Simulation summary

Q: What does DFT-LDA give for a neutral native aluminum interstitial in trigonal Sc3In3Al2N8 [No. 156] (32-atom host supercell, chemical potentials taken from the elemental phases) (remark: doubtful: it includes the strain energy of another functional's geometry)?
A: The formation energy is 3.5 eV.

Q: What does r2SCAN+D3(BJ) give for the neutral oxygen vacancy (site 1 of 3) in orthorhombic trivanadium heptoxide [No. 59] (O-rich environment, 40 atoms per supercell)?
A: The formation energy is 2.6 eV.

Task: estimate the r2SCAN meta-GGA result for the neutral platinum vacancy in tetragonal CaYPt2 [No. 123] (32-atom host supercell, chemical potentials taken from the elemental phases) (remark: doubtful).
Answer: formation energy 1.9 eV

Q: What does MACE-MPA-0 (machine-learned potential) give for the neutral sodium vacancy in rhombohedral RbNa2Au3Bi2 [No. 166] (32-atom host supercell, chemical potentials taken from the elemental phases)?
A: The formation energy is 1.0 eV.

Task: estimate the DFT (PBEsol) result for a neutral native indium interstitial in tetragonal Ag15InSn4 [No. 123] (40-atom host supercell, chemical potentials taken from the elemental phases) (remark: doubtful: the cell, or its vacuum, may be too small for this result).
Answer: formation energy 2.5 eV

Task: estimate the MACE-MPA-0 (machine-learned potential) result for neutral gallium on the arsenic site (site 1 of 4) in monoclinic Ga6AlAs4Sb3 [No. 8] (42-atom host supercell, chemical potentials taken from the elemental phases).
Answer: formation energy 1.2 eV

Task: estimate the r2SCAN meta-GGA result for the neutral platinum vacancy in rhombohedral Ca2RhPt3 [No. 166] (24-atom host supercell, chemical potentials taken from the elemental phases).
Answer: formation energy 2.6 eV

Q: What does DFT-LDA give for a neutral native tellurium interstitial in orthorhombic In3GaTe4 [No. 47] (32-atom host supercell, chemical potentials taken from the elemental phases) (remark: doubtful: it includes the strain energy of another functional's geometry)?
A: The formation energy is 1.9 eV.

Q: What does r2SCAN meta-GGA give for a neutral Te-on-P antisite in La4GePTe2 [P2/m] (32-atom cell, from the pure elements)?
A: The formation energy is 0.0 eV.

Task: estimate the DFT-LDA result for neutral nickel on the silver site in tetragonal Ni2AgAl3 [No. 123] (24-atom host supercell, chemical potentials taken from the elemental phases) (remark: doubtful: it includes the strain energy of another functional's geometry).
Answer: formation energy -0.3 eV

Task: estimate the MACE-MPA-0+D3(BJ) (machine-learned potential) result for a neutral Se-on-Al antisite in AgAlSe2 [R-3m] (28-atom cell, from the pure elements).
Answer: formation energy 3.1 eV

Q: What does DFT (PBEsol) give for the neutral vanadium vacancy in trigonal BaV2F6 [No. 162] (27-atom host supercell, chemical potentials taken from the elemental phases) (remark: not the ground state)?
A: The formation energy is -1.7 eV.